Simulation summary

FeNi$_2$ in P$\bar{3}$m1 | DFT-PBEsol | electronic DOS in a window of about ±0.4 eV centered on the Fermi energy: 1.123 states/eV per atom | spin polarization near the Fermi level: -39.14 % | highest spin moment of any atom: 2.436 μ_B
AlAg in P$\bar{6}$m2, 3 + 3 superlattice | DFT-PBEsol | electronic DOS in a window of about ±0.4 eV centered on the Fermi energy: 0.333 states/eV per atom
Sc$_3$Zr in P2$_1$/m | DFT-r2SCAN (remark: doubtful: the average over energy may be far from the value at the Fermi level itself, and can even change the other way) | electronic DOS in a window of about ±0.4 eV centered on the Fermi energy: 1.444 states/eV per atom
Hf$_4$C in Pm$\bar{3}$m | SCAN | electronic DOS in a window of about ±0.4 eV centered on the Fermi energy: 1.089 states/eV per atom
Mo$_2$Ni$_3$Pt$_3$ in R$\bar{3}$m, 2 + 2 superlattice | DFT-PBEsol | electronic DOS in a window of about ±0.4 eV centered on the Fermi energy: 1.318 states/eV per atom
RuBi in Pnma | DFT-r2SCAN | electronic DOS in a window of about ±0.4 eV centered on the Fermi energy: 0.861 states/eV per atom
HfTiN in P2/m | r²SCAN+SOC | electronic DOS in a window of about ±0.4 eV centered on the Fermi energy: 0.614 states/eV per atom
Zr$_4$RhFe in I422 | DFT-HSE06 | electronic DOS in a window of about ±0.4 eV centered on the Fermi energy: 0.658 states/eV per atom
CoSi$_2$ in I4/mcm | DFT-r2SCAN | electronic DOS in a window of about ±0.4 eV centered on the Fermi energy: 0.337 states/eV per atom
Fe$_4$CoIr$_7$ in Cmmm | DFT-HSE06 (remark: not the ground state) | electronic DOS in a window of about ±0.4 eV centered on the Fermi energy: 0.578 states/eV per atom | spin polarization near the Fermi level: -3.71 % | highest spin moment of any atom: 3.392 μ_B
Hf6PtPd in Pm-3 | DFT-r2SCAN | electronic DOS in a window of about ±0.4 eV centered on the Fermi energy: 1.009 states/eV per atom
BaPtGaSnGe in Amm2, 2 + 2 superlattice | r²SCAN+SOC | electronic DOS in a window of about ±0.4 eV centered on the Fermi energy: 0.345 states/eV per atom